Relaxed structures from a DFT study of interstitial O near the interface of amorphous Al2O3 on amorphous In3GaZn2O8

They can include metastable forms and reference structures, such as a clean host or a free molecule. Learned potentials proposed many of the starting structures, and made any amorphous part.

A periodic cell (Al104Ga20In60O317Zn40, charge +2), relaxed in HSE06:
541
Lattice="11 11 0 -11 11 0 0 0 26.1985" pbc="T T T"
O -3.433 9.474 0.22
O 0.377 10.065 0.215
O 0.343 21.098 0.188
In -2.801 3.551 0.346
O -1.052 4.807 0.279
O 7.576 9.45 0.25
In -2.715 14.506 0.427
O 5.562 7.177 0.595
O -5.445 7.272 0.628
In 2.614 14.764 0.65
In 2.733 3.656 0.653
Zn -7.392 11.326 0.744
Zn -4.084 11.192 0.811
Zn 3.58 11.307 0.783
Zn 7.005 11.203 0.857
Ga -5.235 5.397 1.041
In -1.603 9.07 1.046
Ga -5.213 16.299 1.042
In 3.518 7.488 1.115
O 1.368 7.615 1.062
O -4.957 14.175 1.147
O 5.967 14.18 1.058
O -1.72 16.152 1.055
In 3.485 18.505 1.097
O 1.336 18.745 1.129
In -1.575 20.108 1.07
O 3.92 5.211 1.402
O 3.899 16.256 1.395
In 0.124 17.04 1.403
In 0.111 6.035 1.456
Zn 0.017 2.528 1.57
Zn 0.092 13.433 1.634
O -1.862 2.418 1.737
O -1.775 13.225 1.736
O -7.73 9.693 1.753
O 3.266 9.66 1.788
Zn -9.669 9.73 1.933
O -7.657 13.01 1.933
O 3.307 13.024 1.91
Zn 1.349 9.766 1.958
O 1.124 4.111 2.095
O -1.474 7.323 2.278
O 1.102 14.977 2.275
O 5.867 11.122 2.433
O -1.512 18.508 2.394
O 0.84 0.888 2.537
O 8.863 10.561 2.532
O -5.127 11.102 2.458
O -2.123 10.409 2.587
O 0.884 11.78 2.589
O -4.404 5.678 2.722
In 5.387 13.136 2.728
Zn -2.5 16.732 2.747
In -5.591 13.112 2.782
O -4.441 16.67 2.75
Zn -2.551 5.85 3.087
O -7.049 7.263 3.163
O 3.965 7.259 3.159
Zn 4.195 5.167 3.412
Zn 4.08 16.142 3.398
Ga -0.671 11.074 3.485
Ga 10.339 11.127 3.467
Ga -8.65 12.526 3.47
Ga 2.372 12.553 3.491
Zn -2.138 2.698 3.589
O 0.616 6.516 3.61
O 0.243 9.401 3.605
In -6.745 9.459 3.592
In 4.279 9.454 3.612
Zn -2.097 13.693 3.567
O 0.594 17.511 3.593
O 0.261 20.486 3.615
O -1.482 4.482 3.99
O -3.806 12.933 3.97
O 7.154 12.955 3.956
O -1.534 15.478 4.037
Ga -0.76 7.739 4.081
O 4.77 14.511 4.125
Ga -0.78 18.74 4.105
O -4.887 8.936 4.248
O 6.152 8.936 4.214
In -3.739 10.685 4.189
In 7.26 10.71 4.176
O -6.224 14.494 4.166
In 0.718 4.451 4.272
Zn 2.377 7.091 4.307
O -7.51 11.337 4.312
O 3.521 11.343 4.307
In 0.665 15.444 4.304
Zn 2.335 18.102 4.304
O -0.97 1.471 4.629
In -4.665 6.911 4.601
In 6.45 6.905 4.591
O -0.961 12.429 4.629
O 1.76 2.609 4.841
O 2.708 5.249 4.81
O -2.458 7.125 4.818
O 2.68 16.262 4.836
O 1.769 13.586 4.891
O -2.441 18.133 4.98
O -8.069 8.706 5.231
O 2.936 8.7 5.232
Zn 1.175 9.473 5.391
Zn 1.18 20.514 5.385
O -2.198 10.146 5.62
O 8.803 10.167 5.607
In -4.684 13.88 5.624
In 6.28 13.895 5.604
O -4.104 5.02 5.66
O -4.123 15.995 5.684
O -0.186 8.085 5.875
O -0.158 19.11 5.873
O -4.663 11.493 6.008
O 6.337 11.51 6.006
In -1.998 4.873 6.096
Zn -6.68 11.512 6.06
Zn 4.32 11.527 6.062
In -2.018 15.953 6.072
O 0.146 4.867 6.248
O 5.149 6.92 6.247
In 3.11 3.909 6.257
O -5.895 6.893 6.276
In 3.053 14.923 6.291
O 0.147 15.867 6.285
Zn 1.133 1.63 6.508
In -1.842 12.022 6.511
In 9.162 12.024 6.51
Zn 1.147 12.589 6.521
O -6.494 13.402 6.602
O 4.488 13.428 6.593
O -2.913 2.938 6.74
In -2.11 8.394 6.848
O -2.89 13.931 6.758
In -2.117 19.394 6.832
O -9.907 10.69 6.87
O 1.109 10.65 6.867
Zn 0.377 6.575 7.051
In 3.895 8.248 7.122
In -7.132 8.252 7.129
Zn 0.372 17.59 7.063
Zn -5.139 5.451 7.312
Zn -5.139 16.469 7.307
O -0.437 2.148 7.44
O -0.417 13.075 7.472
O -1.68 6.381 7.591
O -6.691 10.278 7.602
O 4.314 10.28 7.598
O -1.652 17.4 7.633
O 2.117 2.815 7.755
O 2.111 13.793 7.78
O 1.78 7.752 7.852
O -3.844 8.702 7.936
O 7.167 8.728 7.95
O 1.775 18.775 7.857
In -4.556 10.737 8.006
In 6.444 10.746 8.001
O 4.158 4.71 8.071
O 4.151 15.707 8.086
Ga 0.92 9.456 8.225
Ga 0.913 20.48 8.22
O -2.634 11.532 8.424
O 8.364 11.562 8.421
In -6.997 13.511 8.696
In 4 13.51 8.701
O -0.826 9.078 8.76
O -0.831 20.116 8.768
O -4.19 4.809 8.91
O -5.047 12.7 8.934
O 5.949 12.702 8.925
In -3.233 13.768 8.856
In 7.764 13.769 8.857
O -4.191 15.816 8.915
In 0.344 2.993 9.121
In 0.344 13.986 9.125
Zn -2.381 5.587 9.24
O -6.632 8.007 9.214
O 4.373 8.002 9.207
Zn -2.374 16.582 9.25
O -1.591 3.836 9.729
O -1.585 14.827 9.727
Zn 2.235 7.498 9.815
In -4.464 8.113 9.842
In 6.545 8.121 9.846
O -9.174 9.632 9.824
O 1.822 9.62 9.83
Zn 2.23 18.522 9.82
In -7.032 10.078 9.857
In 3.964 10.066 9.853
In 4.779 5.215 10.037
O -7.708 12.034 9.97
O 3.295 12.021 9.97
In 4.756 16.216 10.049
O -4.915 10.14 10.16
O 6.08 10.148 10.171
In -1.767 11.1 10.245
In 9.232 11.102 10.238
O -0.114 1.265 10.285
Ga -0.88 8.047 10.341
O -0.115 12.266 10.316
Ga -0.886 19.059 10.33
O 1.748 3.768 10.414
O -2.527 7.182 10.4
O 1.766 14.777 10.395
O -2.527 18.189 10.401
O 0.489 6.903 10.638
Zn -9.46 11.427 10.65
O 0.485 17.918 10.632
Zn 1.545 11.425 10.659
O -6.431 14.263 10.7
O 4.571 14.258 10.708
Zn 5.916 12.641 10.924
Zn -5.076 12.666 10.935
O -3.055 12.69 10.908
O 7.941 12.699 10.91
O 3.169 6.314 11.047
O 3.164 17.333 11.05
O -5.031 6.499 11.131
O 5.972 6.507 11.127
O -1.185 9.503 11.524
O -1.194 20.513 11.52
Ga -8.058 13.826 11.569
Ga 2.936 13.834 11.571
In 1.365 16.346 11.849
In -1.844 3.002 11.921
In 1.367 5.335 11.87
In -1.823 13.99 11.907
O -7.287 9.535 12.015
O 3.708 9.51 12.011
Zn -3.186 6.44 12.166
Zn -3.18 17.426 12.161
In -6.549 7.481 12.293
In 4.452 7.458 12.295
O -8.92 12.347 12.29
O 2.09 12.353 12.298
O -0.188 15.004 12.449
O -0.23 4.033 12.486
O -3.071 15.565 12.641
O -3.068 4.589 12.7
O -4.796 8.527 12.735
O -5.657 12.212 12.698
O 5.337 12.187 12.685
O 2.881 4.148 12.844
O 6.195 8.515 12.753
Zn -5.489 10.323 12.798
Zn 5.506 10.302 12.788
O 2.867 15.162 12.835
O -0.993 1.41 13.295
Ga -1.088 8.963 13.314
O -0.98 12.4 13.303
Ga -1.1 19.967 13.306
O -2.322 7.588 13.525
O -2.328 18.591 13.514
Ga 0.827 1.446 13.587
Ga 0.839 12.446 13.6
In 2.459 9.435 13.667
In -8.546 9.461 13.668
O 0.607 19.405 13.745
O 0.612 8.388 13.763
O 0.861 5.685 14.019
O 3.391 7.516 14.02
O 0.856 16.689 14.011
O 3.389 18.542 14.014
Al -0.055 4.231 14.212
Ga -5.092 13.021 14.219
Ga 5.884 12.975 14.216
Al -0.054 15.226 14.174
Al -3.628 4.196 14.309
O 5.598 14.826 14.265
O -5.329 14.865 14.271
Al -3.499 15.211 14.312
Zn 3.838 4.438 14.389
Zn 3.78 15.463 14.398
O -3.287 13.412 14.46
O 7.686 13.422 14.46
In -3.886 8.522 14.604
In 7.112 8.515 14.614
O -9.641 10.986 14.578
O 1.359 10.958 14.564
O 0.963 2.892 14.711
O -4.638 10.467 14.686
O 6.343 10.469 14.694
O 0.933 13.886 14.739
O -1.578 9.937 14.835
O 9.409 9.938 14.827
Al 0.747 7.091 14.974
Al 0.728 18.107 14.953
O -1.555 15.478 15.084
In -1.849 12.085 15.215
In 9.135 12.074 15.201
O -1.456 4.437 15.298
O -3.722 5.643 15.412
O -3.726 16.694 15.382
O -7.939 9.397 15.733
O 3.051 9.363 15.747
O 4.054 5.762 15.923
O -0.795 7.254 15.882
Al -7.38 7.644 15.858
Al 3.631 7.618 15.861
O -5.736 12.564 15.947
O 5.243 12.559 15.944
O 4.031 16.783 15.911
O -0.814 18.266 15.867
Al -2.046 5.992 16.03
O -5.376 7.679 15.952
O 5.607 7.677 15.969
Al -2.035 16.97 15.972
O 1.924 6.863 16.237
O 1.902 17.895 16.218
O 3.037 3.518 16.275
Al -1.234 8.962 16.306
Al -9.176 10.545 16.284
Al 1.818 10.526 16.269
Al -4.838 11.06 16.309
Al 6.144 11.056 16.323
O 2.999 14.542 16.27
Al -1.245 19.974 16.313
Al -5.262 5.874 16.426
Al 5.767 5.852 16.416
Al 1.235 2.638 16.452
Al 1.219 13.652 16.501
O -2.916 8.442 16.628
O 8.062 8.488 16.634
O -0.602 2.058 16.651
Al 2.426 5.19 16.716
O -0.61 13.071 16.692
Al 2.36 16.211 16.702
O -3.156 11.4 16.797
O 7.832 11.41 16.79
O 2.05 12.148 16.874
O -8.962 12.164 16.922
Al 4.535 13.886 16.928
O 0.283 20.733 16.936
O 0.699 4.307 17.025
O 0.284 9.716 16.958
Al -6.441 13.86 16.97
O 0.644 15.331 17.031
Al -1.267 3.614 17.236
O -5.262 15.183 17.245
O 5.707 15.203 17.235
O -5.493 9.845 17.405
O 5.483 9.842 17.424
Al -1.222 14.602 17.374
Al -4.462 8.278 17.505
Al 6.524 8.27 17.503
O -2.118 5.221 17.637
O -2.111 16.181 17.558
O -2.953 13.898 17.829
O 8.02 13.921 17.761
O 3.847 7.717 17.922
O -7.16 7.767 17.862
O -4.399 6.43 17.987
O -4.382 17.412 17.98
Al -3.764 4.482 18.113
Al -3.73 15.465 18.124
O -8.411 10.28 18.224
O 2.589 10.274 18.223
Al -6.919 9.42 18.342
Al -3.076 12.242 18.345
Al 7.926 12.27 18.323
Al 4.061 9.383 18.35
O 4.2 13.061 18.422
O 2.527 5.279 18.489
O -6.787 13.038 18.47
O 2.533 16.327 18.451
Al 0.852 9.628 18.688
Al -8.461 12.165 18.744
Al 2.544 12.165 18.685
Al 0.826 20.645 18.672
O 1.429 13.601 18.791
O 1.461 2.625 18.908
Al 0.993 4.38 18.923
Al 2.709 6.925 19.018
Al 2.694 17.987 18.952
O -0.805 3.514 19.078
O 6.471 11.652 19.146
Al 1.091 15.4 19.076
O 1.371 8.023 19.224
O -4.52 11.627 19.172
O -0.797 14.523 19.174
O 1.318 19.031 19.173
O 6.783 8.549 19.259
O -4.163 8.568 19.256
O -0.798 9.083 19.345
O -0.858 20.128 19.28
O 0.017 5.776 19.399
O -1.658 11.897 19.355
O 9.313 11.922 19.371
O 0.033 16.789 19.446
Al -0.119 1.891 19.528
O -10.22 11.238 19.549
Al -0.114 12.884 19.514
O 0.792 11.236 19.558
Al -3.776 6.845 19.722
Al -3.805 17.824 19.703
Al -1.613 5.068 19.841
O -3.543 4.781 19.86
Al 5.075 12.612 19.917
O -3.508 15.771 19.881
Al -1.567 16.073 19.945
Al -0.35 18.473 19.913
Al -0.277 7.428 19.958
Al -5.916 12.564 19.977
O -2.092 17.839 20.037
O -2.056 6.851 20.098
O -6.477 9.395 20.136
O 4.488 9.374 20.16
Al -4.619 10.024 20.293
Al 6.351 10.022 20.251
Al -1.506 10.377 20.263
Al 9.451 10.386 20.265
O -7.648 11.918 20.423
O 3.351 11.965 20.369
O 3.432 17.811 20.543
O 3.389 6.715 20.642
O -5.067 6.437 20.899
O 5.912 6.413 20.891
O 1.831 15.351 20.903
O -5.061 13.849 20.972
O 5.871 13.878 20.96
O 7.932 10.184 21.052
O -3.016 10.262 21.067
O 1.598 4.518 21.233
O 0.422 1.914 21.266
Al -6.18 7.815 21.282
Al 4.782 7.766 21.328
O 5.548 11.402 21.342
O 0.43 12.952 21.263
Al -4.834 15.649 21.32
Al 6.108 15.681 21.327
Al 3.826 10.606 21.426
Al -10.072 11.206 21.445
Al 0.952 11.263 21.442
O -5.433 11.389 21.392
O -1.301 4.621 21.538
O 2.123 9.931 21.534
Al -7.219 10.516 21.486
O -8.936 9.856 21.558
O -1.16 15.666 21.625
Al 2.934 16.537 21.642
O 0.138 18.456 21.625
O 0.476 7.23 21.652
O -0.542 10.395 21.726
O 10.383 10.434 21.739
Al 2.978 5.459 21.789
O -4.827 8.833 21.944
O 6.066 8.824 22.017
Al 1.372 14.132 22.085
Al 1.25 3.072 22.215
O 4.394 4.534 22.234
O 4.345 15.614 22.23
Al -4.453 12.683 22.29
Al 6.457 12.691 22.264
Al 0.051 5.527 22.44
Al 1.682 8.394 22.356
Al 1.683 19.185 22.389
Al 0.106 16.783 22.511
O 3.458 8.092 22.642
O -7.379 8.294 22.578
Al -3.441 9.603 22.645
Al 7.512 9.567 22.648
O 8.134 13.182 22.58
O -2.809 13.32 22.697
O -3.849 4.805 22.842
O -3.817 15.867 22.841
O 1.876 17.337 22.803
Al -2.252 3.915 22.855
O 2.764 13.418 22.994
Al -2.162 15.14 22.991
O -8.298 13.469 23.072
O 1.864 5.778 23.319
O 3.966 10.891 23.261
O -7.056 10.96 23.3
O 0.64 15.067 23.339
O 0.221 3.835 23.353
O -1.988 8.943 23.421
Al -0.552 10.07 23.439
O -10.023 11.447 23.446
O 1.003 11.447 23.419
Al -0.582 21.026 23.436
O 6.998 11.078 23.549
Al -6.832 14.343 23.522
Al 4.143 14.411 23.512
O -2.054 19.909 23.46
O -3.957 11.101 23.55
O -1.097 5.94 23.737
O -5.402 13.323 23.683
O 5.572 13.363 23.688
O 0.749 8.853 23.837
O -1.195 16.893 23.759
Al -8.396 11.88 23.896
Al 2.646 11.859 23.866
O 0.718 19.831 23.851
O 4.979 6.443 24.081
O -5.964 6.467 24.131
Al -4.402 5.801 24.228
Al -6.864 7.924 24.206
Al 8.442 12.464 24.24
Al -4.469 16.763 24.242
Al 4.139 7.925 24.253
Al -5.591 10.85 24.308
Al 5.394 10.769 24.321
Al -2.434 12.552 24.267
Al -1.716 7.416 24.355
Al -1.766 18.392 24.403
O -1.923 3.272 24.538
O 9.782 11.334 24.565
O -1.16 11.353 24.586
O -1.647 14.374 24.616
O 1.956 5.953 24.725
O -3.427 7.203 24.758
O -5.63 9.141 24.77
O 5.418 9.078 24.776
O -3.456 18.109 24.833
Al -0.266 3.963 25.049
Al 0.086 14.851 24.973
O -6.907 14.362 25.299
O 4.017 14.371 25.292
O 2.807 19.083 25.339
Al 0.467 0.688 25.353
O 2.87 8.27 25.4
Al 0.536 11.622 25.377
O 1.444 4.851 25.458
O 2.341 11.619 25.539
Al 1.034 8.438 25.613
O -8.699 11.732 25.583
Al 5.609 13.426 25.606
Al -5.262 13.559 25.597
O -4.384 15.626 25.596
Al 1.001 19.437 25.606
O -4.254 4.85 25.712
O 7.395 12.707 25.683
O -3.521 12.79 25.654
O 0.345 2.416 25.842
O -0.74 7.832 25.757
Al -4.471 8.244 25.762
Al 6.556 8.207 25.815
O -5.799 11.747 25.839
O 5.114 11.68 25.808
O -0.75 18.782 25.784
O 0.46 13.335 25.872
O 1.039 15.943 25.981
